Mo3AlSr6O14 (space group C2, no. 5) | r²SCAN+U and HSE06 | elastic tensor component C46 -5.0 GPa
BaAl2O7B2 (space group R32, no. 155) | r²SCAN | elastic tensor component C11 192 GPa | elastic tensor component C12 57.8 GPa | elastic tensor component C13 71.3 GPa | elastic tensor component C33 120 GPa | elastic tensor component C44 12.8 GPa | elastic tensor component C14 6.7 GPa
CaNi(AsO4)(OH) (space group P212121) | r²SCAN+U and HSE06 | elastic tensor component C11 180 GPa | elastic tensor component C12 61.2 GPa | elastic tensor component C13 67.5 GPa | elastic tensor component C22 153 GPa | elastic tensor component C23 62.3 GPa | elastic tensor component C33 218 GPa
LiAlAs2O7 (space group C2) | r²SCAN | elastic tensor component C44 45.4 GPa | elastic tensor component C55 75.8 GPa | elastic tensor component C66 47.0 GPa | elastic tensor component C15 -9.0 GPa | elastic tensor component C25 2.6 GPa | elastic tensor component C35 8.6 GPa
MnCoSe2 (space group P-4m2, no. 115) | r²SCAN+U+rVV10 and HSE06 | elastic tensor component C11 63.4 GPa | elastic tensor component C12 30.1 GPa | elastic tensor component C13 19.7 GPa | elastic tensor component C33 19.5 GPa | elastic tensor component C44 16.0 GPa | elastic tensor component C66 30.1 GPa
orthorhombic SnMgN2 | r²SCAN | elastic tensor component C11 235 GPa | elastic tensor component C12 100 GPa | elastic tensor component C13 80.2 GPa | elastic tensor component C22 221 GPa | elastic tensor component C23 81.2 GPa | elastic tensor component C33 220 GPa
RbVP2S7 (space group C2) | r²SCAN+rVV10 and HSE06 | elastic tensor component C11 82.1 GPa | elastic tensor component C12 15.9 GPa | elastic tensor component C13 11.5 GPa | elastic tensor component C22 53.5 GPa | elastic tensor component C23 7.8 GPa | elastic tensor component C33 29.4 GPa
In2NiGeO6 (space group R3, no. 146) | r²SCAN+U and HSE06 | elastic tensor component C15 7.4 GPa
Ta2CrO5N (space group Pmn2_1, no. 31) | r²SCAN+U and HSE06 | elastic tensor component C11 491 GPa | elastic tensor component C12 165 GPa | elastic tensor component C13 167 GPa | elastic tensor component C22 303 GPa | elastic tensor component C23 211 GPa | elastic tensor component C33 303 GPa
HfCr2Sr3O9 (space group C2, no. 5) | r²SCAN+U and HSE06 | elastic tensor component C44 116 GPa | elastic tensor component C55 111 GPa | elastic tensor component C66 111 GPa | elastic tensor component C15 6.6 GPa | elastic tensor component C25 -0.5 GPa | elastic tensor component C35 2.0 GPa
KN3H8 (space group C222_1, no. 20) | r²SCAN+rVV10 and r²SCAN | elastic tensor component C44 9.8 GPa | elastic tensor component C55 12.3 GPa | elastic tensor component C66 9.6 GPa
In2MgCu2S5 (space group Cm, no. 8) | r²SCAN | elastic tensor component C46 -6.3 GPa
half-Heusler BiPdCe | r²SCAN+rVV10 and HSE06 | elastic tensor component C11 140 GPa | elastic tensor component C12 51.3 GPa | elastic tensor component C44 32.5 GPa
Cr4MnZnS8 (space group F-43m, no. 216) | r²SCAN and HSE06 | elastic tensor component C11 132 GPa | elastic tensor component C12 70.1 GPa | elastic tensor component C44 50.7 GPa
Ga5Y3SiO14 (space group P3, no. 143) | r²SCAN | elastic tensor component C11 188 GPa | elastic tensor component C12 119 GPa | elastic tensor component C13 103 GPa | elastic tensor component C33 314 GPa | elastic tensor component C44 35.6 GPa | elastic tensor component C14 6.7 GPa
La4SrSi3O13 (space group P6_3, no. 173) | r²SCAN | elastic tensor component C11 194 GPa | elastic tensor component C12 80.5 GPa | elastic tensor component C13 84.5 GPa | elastic tensor component C33 230 GPa | elastic tensor component C44 52.3 GPa